Task: estimate the r2SCAN+rVV10 result for CdAlSbS (Cc, #9).
Answer: atomic volume 26.5 Å³/atom